Simulation summary

## clean Rh(111) surface after uptake of 12.1 Cl atoms/nm², removal of one surface atom as RhCl3(g), 0.75 nm² surface cell
r2SCAN+rVV10 results
remark: not checked against measurements; a rebuilt layer, which a real surface needn't reach; an upper bound; r2SCAN+rVV10's magnetism here may be an artefact
ΔE_removal at the most favorable site found, with any ligands drawn from the surface: 2.84 eV

## dissociation of adsorbed Al(CH₃)I into adsorbed Al(CH₃) and I on Cu(111)
harmonic transition-state theory on rev-vdW-DF2 results
remark: this method missed its lab check on barriers; a bond is so stretched that an adsorbate may be little more than its pieces
log10 of the rate constant of the forward reaction in s⁻¹ at 200 °C: 11.6
log10 of the rate constant of the forward reaction in s⁻¹ at 300 °C: 11.7
log10 of the rate constant of the forward reaction in s⁻¹ at 400 °C: 11.8

## heavily tellurium-doped AlAs (F-43m, 1.4×10²¹ dopant atoms/cm³ on 6.25% of the arsenic sites), neutral dopants in a periodic supercell, undoped r2SCAN lattice parameters, without SOC
r2SCAN results
remark: the same calculation in HSE06 missed its lab check
computed ΔEg (undoped host, same electron density, jellium background): -0.020 eV
optical effective mass m*_opt of the dopant-free host with as many extra electrons and a uniform neutralizing background: 0.438 m0
unscreened Drude plasma energy with the dopants replaced by jellium at the same free-electron density: 2.07 eV

## c-BAs, K_{B} center, using elemental reference phases for the atomic chemical potentials
r2SCAN with HSE06 band edges results
remark: not converged with the cell's size; not checked against measurements
formation energy with the Fermi level at midgap: 7.26 eV
ground-state defect charge for EF − EV = Eg/2: 0.00 e

## F at the (10-13)[1-210] symmetric tilt grain boundary in hcp Ru, substituting for Ru 1.4 Å from the boundary plane, one solute atom per 0.67 nm²
r2SCAN results
remark: this method missed its lab check
segregation energy ΔE_seg from a bulk Ru substitutional site (negative if bound): -0.51 eV

## bixbyite In₂O₃, nearest-neighbor Fᵢ–Mg_{In} pair, charge -1, spin 1/2, on the In site with 6 O at a mean 2.18 Å, about C1 symmetry, nucleus: In with 6 O at 2.13 to 2.26 Å, 2.26 Å from the atom with the most spin
r2SCAN on HSE06 geometries results
remark: a lower, rearranged state exists
quadrupolar coupling constant CQ of ¹¹⁵In: 94.6 MHz
integrated spin magnetization in the atom's Voronoi volume: -0.004 electrons

## hydroxylated monoclinic HfO2(-111), with 2.3 terminal OH and 2.3 bridging OH per nm², reaction O-H* + Cu(hfac)(vtms) → O-Cu(vtms)* + Hhfac (first ligand exchange; vtms = vinyltrimethylsilane), 1.31 nm² cell
transition-state theory on rev-vdW-DF2//r2SCAN+rVV10 results
remark: r2SCAN+rVV10 missed its lab check on barriers; a higher saddle may lie on the way; a lower path may exist; other bonds change too; the products lie above the transition state
lg(k/s⁻¹), adsorbed state → TS, at 100 °C: -10.0
lg(k/s⁻¹), adsorbed state → TS, at 200 °C: -5.0
lg(k/s⁻¹), adsorbed state → TS, at 300 °C: -1.8
lg(k/s⁻¹), adsorbed state → TS, at 400 °C: 0.5

## a single Mo adatom on Al(111) under 1.5% of biaxial compression
PBEsol results
remark: not checked against measurements; the search for paths was incomplete; a saddle lies slightly off the traced path; functionals disagree on its spin
Ea for hopping along the fast-diffusion direction: 0.089 eV
exchange-mechanism migration barrier of the adatom at the surface: 0.572 eV

## β-Si3N4(0001) with 6.0 NH2 and 6.0 NH per nm², C atom (in a molecule with no bond to the surface; bonded to 2 H and 2 C) of intact adsorbed (3-aminopropyl)triethoxysilane, coverage 0.67 per nm²
r2SCAN ΔSCF on r2SCAN+rVV10 geometries results
remark: its lab check passed, but had no case like this
binding energy Eb of the carbon 1s level with respect to the vacuum level of the surface without adsorbates (calibrated to one measured line): 289.34 eV

## the reaction HI* → H* + I* on Mo(110) precovered with 8.9 Cl per nm², 1.12 nm² cell
harmonic transition-state theory on r2SCAN+rVV10//rev-vdW-DF2 results
remark: the same calculation in rev-vdW-DF2 missed its lab check on clean surfaces' barriers; the layer rearranges into a higher form than its reference, and a lower one may exist; the barrier may be too low, as DFT didn't follow the whole path
log10 of the rate constant of the forward reaction in s⁻¹ at 200 °C: 7.1
log10 of the rate constant of the forward reaction in s⁻¹ at 300 °C: 7.9
log10 of the rate constant of the forward reaction in s⁻¹ at 400 °C: 8.5
log10 of the site-normalized backward rate constant in s⁻¹ at unit coverages, 300 °C: 1.2
common logarithm of the reaction probability per surface collision from the gas phase at 300 °C, layer blocking not included: -4.4

## beta-Ga2O3 in C2/m, S on O's site, threefold (two octahedral Ga neighbors) O site, charge +2, S relaxed off the site, no free-carrier scattering, 1e20 defects/cm³
r2SCAN + T-matrix and Boltzmann transport results
remark: this method missed its lab check on dopants that give free carriers; the longest shear waves are probably too slow
mode-averaged phonon scattering rate at 1 THz due solely to defect-induced mass disorder: 0.0041 ns⁻¹

## the reaction Co(iPr-amd)2(g) → Co(s) + 2 CH3CN(g) + 5 C2H4(g) + 2 HCN(g) + 3 H2(g), iPr-amd: N,N'-diisopropylacetamidinate
ωB97M-V with measured sublimation enthalpies results
remark: this method missed its lab check
ΔrH(298 K): 8.67 eV